Simulation summary

formula & system & method & remark & result \\
\hline
Ce-alloyed polar Pca2₁ Hf$_{0.5}$Zr$_{0.5}$O$_{2}$ with Ce on 12.5% of cation sites & (001) layer strained biaxially by 0%, random alloy modelled by a single Hf$_{14}$Zr$_{14}$Ce$_{4}$O$_{64}$ SQS, no domain walls, long axis as 1 and polarization direction as 3, fluorite taken as the nonpolar reference & LDA & not checked against measurements & piezoelectric stress coefficient e$_{33}$ -1.68 C/m²; piezoelectric stress coefficient e$_{31}$ -0.96 C/m²; piezoelectric stress coefficient e$_{32}$ -1.37 C/m²; piezoelectric stress coefficient e$_{15}$ -0.06 C/m²; piezoelectric stress coefficient e$_{24}$ 0.75 C/m² \\
Hf$_{0.5}$Zr$_{0.5}$O$_{2}$ (polar orthorhombic, No. 29) doped with Al and Ta on 6.25% and 6.25% of the cation sites respectively & (001) layer strained biaxially by -2%, random alloy modelled by a single Hf$_{14}$Zr$_{14}$Al$_{2}$Ta$_{2}$O$_{64}$ SQS, no domain walls, long axis as 1 and polarization direction as 3, fluorite taken as the nonpolar reference & LDA & not checked against measurements & piezoelectric stress coefficient e$_{33}$ -1.05 C/m²; piezoelectric stress coefficient e$_{31}$ -1.03 C/m²; piezoelectric stress coefficient e$_{32}$ -1.65 C/m²; piezoelectric stress coefficient e$_{15}$ -0.19 C/m²; piezoelectric stress coefficient e$_{24}$ 0.70 C/m² \\
polar o-HfO$_{2}$ with 3.12% of the cations replaced by Sr and 1.56% of the O sites left vacant as compensation & (111) layer strained biaxially by +1%, random alloy modelled by a single Hf$_{31}$SrO$_{63}$ SQS, no domain walls, long axis as 1 and polarization direction as 3, fluorite taken as the nonpolar reference & LDA & not checked against measurements & piezoelectric stress coefficient e$_{33}$ -1.33 C/m²; piezoelectric stress coefficient e$_{31}$ -1.33 C/m²; piezoelectric stress coefficient e$_{32}$ -1.43 C/m²; piezoelectric stress coefficient e$_{15}$ -0.21 C/m²; piezoelectric stress coefficient e$_{24}$ 0.63 C/m² \\
polar o-ZrO$_{2}$ with 6.25% of the cations replaced by Cd and 3.12% of the O sites left vacant as compensation & at zero stress, single quasirandom Zr$_{30}$Cd$_{2}$O$_{62}$ supercell without domain walls, tensor axes: 1 long axis, 3 along P (P = 0 in fluorite) & PBEsol & not checked against measurements & piezoelectric stress coefficient e$_{33}$ -1.17 C/m²; piezoelectric stress coefficient e$_{31}$ -1.05 C/m²; piezoelectric stress coefficient e$_{32}$ -1.60 C/m²; piezoelectric stress coefficient e$_{15}$ -0.13 C/m²; piezoelectric stress coefficient e$_{24}$ 0.64 C/m² \\
wurtzite AlN with 16.7% Y on the cation sublattice, the Y atoms occupying only every other basal plane & relaxed lattice, Al$_{40}$Y$_{8}$N$_{48}$ simulation cell, single ferroelectric domain & r2SCAN+rVV10 & not checked against measurements & piezoelectric stress coefficient e$_{33}$ 1.59 C/m²; piezoelectric stress coefficient e$_{31}$ -0.59 C/m²; piezoelectric stress coefficient e$_{15}$ -0.42 C/m²; e31,f piezoelectric coefficient of a substrate-clamped film -1.20 C/m² \\
Li-Ti co-doped wurtzite GaN with 12.5% Li and 25% Ti on the cation sites & fully relaxed, single Ga$_{30}$Ti$_{12}$Li$_{6}$N$_{48}$ SQS, single domain & r²SCAN & not checked against measurements; functionals disagree widely & piezoelectric stress coefficient e$_{33}$ 1.16 C/m² \\
polar orthorhombic (Pca21) Hf0.5Zr0.5O2 with Bi on 12.5% of the cation sites and compensating vacancies on 3.12% of the O sites & stress-free, one quasi-random Hf14Zr14Bi4O62 cell, single domain, axis 1 the long one and 3 along the polarization as counted from fluorite & LDA & not checked against measurements & piezoelectric stress coefficient e$_{33}$ -1.63 C/m²; piezoelectric stress coefficient e$_{31}$ -1.28 C/m²; piezoelectric stress coefficient e$_{32}$ -1.64 C/m²; piezoelectric stress coefficient e$_{15}$ -0.27 C/m²; piezoelectric stress coefficient e$_{24}$ 0.73 C/m² \\
w-AlN:Y with Y at 8.33% of cation sites & (0001) film, -1% biaxial strain, one Al$_{44}$Y$_{4}$N$_{48}$ SQS, single-domain & LDA & not checked against measurements & piezoelectric stress coefficient e$_{33}$ 1.66 C/m²; piezoelectric stress coefficient e$_{31}$ -0.77 C/m²; piezoelectric stress coefficient e$_{15}$ -0.46 C/m²; e31,f piezoelectric coefficient of a substrate-clamped film -1.39 C/m² \\
Mg-Hf co-doped wurtzite Al$_{0.67}$Sc$_{0.33}$N with 2.08% Mg and 2.08% Hf on the cation sites & fully relaxed, single Al$_{30}$Sc$_{16}$HfMgN$_{48}$ SQS, single domain & LDA & not checked against measurements & piezoelectric stress coefficient e$_{33}$ 3.00 C/m²; piezoelectric stress coefficient e$_{31}$ -0.82 C/m²; piezoelectric stress coefficient e$_{15}$ -0.25 C/m²; e31,f piezoelectric coefficient of a substrate-clamped film -3.25 C/m² \\
Sr-Ge co-doped wurtzite GaN with 8.33% Sr and 8.33% Ge on the cation sites & fully relaxed, single Ga$_{40}$Sr$_{4}$Ge$_{4}$N$_{48}$ SQS, single domain & HSE06 & not checked against measurements & piezoelectric stress coefficient e$_{33}$ 0.73 C/m²; piezoelectric stress coefficient e$_{31}$ -0.31 C/m²; piezoelectric stress coefficient e$_{15}$ -0.32 C/m²; e31,f piezoelectric coefficient of a substrate-clamped film -0.53 C/m² \\
polar orthorhombic (Pca21) ZrO2 with uncompensated vacancies on 1.56% of the O sites & stress-free, Zr32O63 cell, single domain, axis 1 the long one and 3 along the polarization as counted from fluorite & PBEsol & not checked against measurements & piezoelectric stress coefficient e$_{33}$ -1.74 C/m²; piezoelectric stress coefficient e$_{31}$ -1.46 C/m²; piezoelectric stress coefficient e$_{32}$ -1.77 C/m²; piezoelectric stress coefficient e$_{15}$ -0.24 C/m²; piezoelectric stress coefficient e$_{24}$ 0.77 C/m² \\
HfO$_{2}$ (polar orthorhombic, No. 29) doped with In and Ta on 3.12% and 3.12% of the cation sites respectively & at zero stress, single quasirandom Hf$_{30}$InTaO$_{64}$ supercell without domain walls, tensor axes: 1 long axis, 3 along P (P = 0 in fluorite) & LDA & not checked against measurements & piezoelectric stress coefficient e$_{33}$ -1.47 C/m²; piezoelectric stress coefficient e$_{31}$ -1.37 C/m²; piezoelectric stress coefficient e$_{32}$ -1.36 C/m²; piezoelectric stress coefficient e$_{15}$ -0.17 C/m²; piezoelectric stress coefficient e$_{24}$ 0.70 C/m² \\
polar orthorhombic (Pca21) Hf0.5Zr0.5O2 with Si on 3.12% of the cation sites and uncompensated vacancies on 1.56% of the O sites & stress-free, one quasi-random Zr16Hf15SiO63 cell, single domain, axis 1 the long one and 3 along the polarization as counted from fluorite & HSE06 & not checked against measurements & piezoelectric stress coefficient e$_{33}$ -1.12 C/m²; piezoelectric stress coefficient e$_{31}$ -1.87 C/m²; piezoelectric stress coefficient e$_{32}$ -1.57 C/m²; piezoelectric stress coefficient e$_{15}$ -0.30 C/m²; piezoelectric stress coefficient e$_{24}$ 0.58 C/m² \\
polar o-HfO$_{2}$ with 18.8% of the cations replaced by Er and 4.69% of the O sites left vacant as compensation & at zero stress, single quasirandom Hf$_{26}$Er$_{6}$O$_{61}$ supercell without domain walls, tensor axes: 1 long axis, 3 along P (P = 0 in fluorite) & PBEsol & not checked against measurements; the polar phase is strongly distorted; functionals disagree widely & piezoelectric stress coefficient e$_{33}$ 0.27 C/m² \\
polar orthorhombic (Pca21) ZrO2 with Er on 6.25% of the cation sites and compensating vacancies on 1.56% of the O sites & (111) film at +2% biaxial strain, one quasi-random Zr30Er2O63 cell, single domain, axis 1 the long one and 3 along the polarization as counted from fluorite & LDA & not checked against measurements & piezoelectric stress coefficient e$_{33}$ -1.28 C/m²; piezoelectric stress coefficient e$_{31}$ -1.08 C/m²; piezoelectric stress coefficient e$_{32}$ -1.64 C/m²; piezoelectric stress coefficient e$_{15}$ -0.13 C/m²; piezoelectric stress coefficient e$_{24}$ 0.87 C/m² \\
wurtzite Al0.67Sc0.33N with Zn on 8.33% of the cation sites and O on 8.33% of the anion sites & stress-free, one quasi-random Al28Sc16Zn4N44O4 cell, single domain & r²SCAN & not checked against measurements & piezoelectric stress coefficient e$_{33}$ 2.88 C/m²; piezoelectric stress coefficient e$_{31}$ -0.75 C/m²; piezoelectric stress coefficient e$_{15}$ -0.21 C/m²; e31,f piezoelectric coefficient of a substrate-clamped film -2.70 C/m² \\
polar orthorhombic (Pca21) Hf0.5Zr0.5O2 with Al on 6.25% of the cation sites and compensating vacancies on 1.56% of the O sites & (001) film at +1% biaxial strain, one quasi-random Hf15Zr15Al2O63 cell, single domain, axis 1 the long one and 3 along the polarization as counted from fluorite & PBEsol & not checked against measurements & piezoelectric stress coefficient e$_{33}$ -1.48 C/m²; piezoelectric stress coefficient e$_{31}$ -1.95 C/m²; piezoelectric stress coefficient e$_{32}$ -1.59 C/m²; piezoelectric stress coefficient e$_{15}$ -0.37 C/m²; piezoelectric stress coefficient e$_{24}$ 0.94 C/m² \\
Zn-Si co-doped wurtzite AlN with 16.7% Zn and 16.7% Si on the cation sites & (0001) film, +1% biaxial strain, one Al$_{32}$Zn$_{8}$Si$_{8}$N$_{48}$ SQS, single-domain & r²SCAN & not checked against measurements & piezoelectric stress coefficient e$_{33}$ 1.31 C/m²; piezoelectric stress coefficient e$_{31}$ -0.42 C/m²; piezoelectric stress coefficient e$_{15}$ -0.23 C/m²; e31,f piezoelectric coefficient of a substrate-clamped film -0.79 C/m² \\
w-GaN:Y with Y at 16.7% of cation sites & (0001) film, -3% biaxial strain, one Ga$_{40}$Y$_{8}$N$_{48}$ SQS, single-domain & r2SCAN+rVV10 & not checked against measurements & piezoelectric stress coefficient e$_{33}$ 0.68 C/m²; piezoelectric stress coefficient e$_{31}$ -0.74 C/m²; piezoelectric stress coefficient e$_{15}$ -0.59 C/m²; e31,f piezoelectric coefficient of a substrate-clamped film -0.99 C/m² \\
wurtzite Al$_{0.75}$Sc$_{0.25}$N with Mg on 2.08% of the cation sites and O on 2.08% of the anion sites & fully relaxed, single Al$_{35}$Sc$_{12}$MgN$_{47}$O SQS, single domain & PBEsol & not checked against measurements & piezoelectric stress coefficient e$_{33}$ 2.42 C/m²; piezoelectric stress coefficient e$_{31}$ -0.76 C/m²; piezoelectric stress coefficient e$_{15}$ -0.29 C/m²; e31,f piezoelectric coefficient of a substrate-clamped film -2.18 C/m² \\
Ce-alloyed polar Pca2₁ Hf$_{0.5}$Zr$_{0.5}$O$_{2}$ with Ce on 18.8% of cation sites & at zero stress, single quasirandom Hf$_{13}$Zr$_{13}$Ce$_{6}$O$_{64}$ supercell without domain walls, tensor axes: 1 long axis, 3 along P (P = 0 in fluorite) & r²SCAN & not checked against measurements & piezoelectric stress coefficient e$_{33}$ -1.30 C/m²; piezoelectric stress coefficient e$_{31}$ -1.46 C/m²; piezoelectric stress coefficient e$_{32}$ -1.47 C/m²; piezoelectric stress coefficient e$_{15}$ -0.17 C/m²; piezoelectric stress coefficient e$_{24}$ 0.69 C/m² \\
polar o-HfO$_{2}$ with 12.5% of the cations replaced by In and 3.12% of the O sites left vacant as compensation & at zero stress, single quasirandom Hf$_{28}$In$_{4}$O$_{62}$ supercell without domain walls, tensor axes: 1 long axis, 3 along P (P = 0 in fluorite) & PBEsol & not checked against measurements & piezoelectric stress coefficient e$_{33}$ -1.14 C/m²; piezoelectric stress coefficient e$_{31}$ -1.36 C/m²; piezoelectric stress coefficient e$_{32}$ -1.09 C/m²; piezoelectric stress coefficient e$_{15}$ -0.13 C/m²; piezoelectric stress coefficient e$_{24}$ 0.60 C/m² \\
orthorhombic Pca2_1 HfO$_{2}$:Ce with Ce on 6.25% of cation sites and the dopants put into adjacent cation planes in turn, the planes normal to the polar phase's c axis & cell and ions relaxed to zero stress, Hf$_{30}$Ce$_{2}$O$_{64}$ cell, single-domain state, 1 along the long axis, 3 along P measured from the fluorite phase & r²SCAN & not checked against measurements & piezoelectric stress coefficient e$_{33}$ -1.38 C/m²; piezoelectric stress coefficient e$_{31}$ -1.86 C/m²; piezoelectric stress coefficient e$_{32}$ -1.51 C/m²; piezoelectric stress coefficient e$_{15}$ -0.27 C/m²; piezoelectric stress coefficient e$_{24}$ 0.62 C/m² \\
polar orthorhombic (Pca21) HfO2 with Zr on 75% of the cation sites, with the dopants filling adjacent cation planes in turn, normal to the polar phase's c axis & stress-free, Zr24Hf8O64 cell, single domain, axis 1 the long one and 3 along the polarization as counted from fluorite & r2SCAN+rVV10 & not checked against measurements & piezoelectric stress coefficient e$_{33}$ -1.58 C/m²; piezoelectric stress coefficient e$_{31}$ -1.63 C/m²; piezoelectric stress coefficient e$_{32}$ -1.77 C/m²; piezoelectric stress coefficient e$_{15}$ -0.25 C/m²; piezoelectric stress coefficient e$_{24}$ 0.71 C/m² \\
polar o-HfO$_{2}$ with 6.25% of the cations replaced by Pb and 3.12% of the O sites left vacant as compensation & at zero stress, single quasirandom Hf$_{30}$Pb$_{2}$O$_{62}$ supercell without domain walls, tensor axes: 1 long axis, 3 along P (P = 0 in fluorite) & r2SCAN+rVV10 & not checked against measurements & piezoelectric stress coefficient e$_{33}$ -1.29 C/m²; piezoelectric stress coefficient e$_{31}$ -1.64 C/m²; piezoelectric stress coefficient e$_{32}$ -1.64 C/m²; piezoelectric stress coefficient e$_{15}$ -0.24 C/m²; piezoelectric stress coefficient e$_{24}$ 0.54 C/m² \\
wurtzite AlN with Zn on 4.17% of the cation sites and V on 2.08% of the cation sites & stress-free, one quasi-random Al45Zn2VN48 cell, single domain & LDA & not checked against measurements & piezoelectric stress coefficient e$_{33}$ 1.65 C/m²; piezoelectric stress coefficient e$_{31}$ -0.65 C/m²; piezoelectric stress coefficient e$_{15}$ -0.34 C/m²; e31,f piezoelectric coefficient of a substrate-clamped film -1.18 C/m² \\
polar orthorhombic (Pca21) Hf0.5Zr0.5O2 with Al on 3.12% of the cation sites, Y on 3.12% of the cation sites and compensating vacancies on 1.56% of the O sites & stress-free, one quasi-random Hf15Zr15AlYO63 cell, single domain, axis 1 the long one and 3 along the polarization as counted from fluorite & r2SCAN+rVV10 & not checked against measurements & piezoelectric stress coefficient e$_{33}$ -1.48 C/m²; piezoelectric stress coefficient e$_{31}$ -1.60 C/m²; piezoelectric stress coefficient e$_{32}$ -1.56 C/m²; piezoelectric stress coefficient e$_{15}$ -0.19 C/m²; piezoelectric stress coefficient e$_{24}$ 0.75 C/m² \\
yttrium- and cerium-doped Pca2_1 ZrO$_{2}$ with the two dopants on 12.5% and 6.25% of the cation sites respectively and 3.12% of the O sites vacant for charge compensation & at zero stress, single quasirandom Zr$_{26}$Y$_{4}$Ce$_{2}$O$_{62}$ supercell without domain walls, tensor axes: 1 long axis, 3 along P (P = 0 in fluorite) & r2SCAN+rVV10 & not checked against measurements; the polar phase is strongly distorted & piezoelectric stress coefficient e$_{33}$ -0.37 C/m²; piezoelectric stress coefficient e$_{31}$ 0.37 C/m²; piezoelectric stress coefficient e$_{32}$ -0.72 C/m²; piezoelectric stress coefficient e$_{15}$ 0.09 C/m²; piezoelectric stress coefficient e$_{24}$ 0.90 C/m² \\
wurtzite Al0.75Sc0.25N with Ga on 8.33% of the cation sites & (0001) film at -3% biaxial strain, one quasi-random Al32Sc12Ga4N48 cell, single domain & r²SCAN & not checked against measurements & piezoelectric stress coefficient e$_{33}$ 1.23 C/m²; piezoelectric stress coefficient e$_{31}$ -0.76 C/m²; piezoelectric stress coefficient e$_{15}$ -0.49 C/m²; e31,f piezoelectric coefficient of a substrate-clamped film -1.25 C/m² \\
wurtzite polymorph of Zn$_{0.67}$Mg$_{0.33}$O with S substituting for 2.08 of every 100 anions & fully relaxed, single Zn$_{32}$Mg$_{16}$O$_{47}$S SQS, single domain & r²SCAN & not checked against measurements & piezoelectric stress coefficient e$_{33}$ 1.39 C/m²; piezoelectric stress coefficient e$_{31}$ -0.62 C/m²; piezoelectric stress coefficient e$_{15}$ -0.45 C/m²; e31,f piezoelectric coefficient of a substrate-clamped film -1.36 C/m² \\
wurtzite AlN with Sc on 25% of the cation sites & (0001) film at -3% biaxial strain, one quasi-random Al36Sc12N48 cell, single domain & LDA & not checked against measurements & piezoelectric stress coefficient e$_{33}$ 1.53 C/m²; piezoelectric stress coefficient e$_{31}$ -0.83 C/m²; piezoelectric stress coefficient e$_{15}$ -0.52 C/m²; e31,f piezoelectric coefficient of a substrate-clamped film -1.52 C/m² \\
Ca-Zr co-doped wurtzite AlN with 16.7% Ca and 16.7% Zr on the cation sites & (0001) film, +2% biaxial strain, one Al$_{32}$Ca$_{8}$Zr$_{8}$N$_{48}$ SQS, single-domain & r2SCAN+rVV10 & not checked against measurements & piezoelectric stress coefficient e$_{33}$ 2.26 C/m²; piezoelectric stress coefficient e$_{31}$ -0.55 C/m²; piezoelectric stress coefficient e$_{15}$ -0.18 C/m²; e31,f piezoelectric coefficient of a substrate-clamped film -1.88 C/m² \\